Computed values

According to DFT-r2SCAN, strontium niobium oxynitride [Ima2] has a powder SHG coefficient of 26.1 pm/V, a d_max for E(2ω) ∥ E(ω) of 40.4 pm/V and a Miller's rule coefficient Δ of 0.220 pm/V.
According to DFT-r2SCAN, CaLaMgTaO6 [Pc] has a powder SHG coefficient of 1.91 pm/V, a d_max for E(2ω) ∥ E(ω) of 2.96 pm/V and a Miller's rule coefficient Δ of 0.061 pm/V.
According to DFT-r2SCAN, Ag4HfTe4 [I-42m] has a powder SHG coefficient of 15.9 pm/V, a d_max for E(2ω) ∥ E(ω) of 21.8 pm/V and a Miller's rule coefficient Δ of 0.050 pm/V.
At the DFT-r2SCAN level, BaHfO6SnSr [F-43m] shows a powder SHG coefficient of 0.04 pm/V, a d_max for E(2ω) ∥ E(ω) of 0.05 pm/V, a refraction index of 2.012 and a Miller's rule coefficient Δ of 0.001 pm/V.